DFT results

* HoBr2F (space group Cmcm): r²SCAN+rVV10 (remark: 4f levels left out) calculated VBM–CBM gap 4.70 eV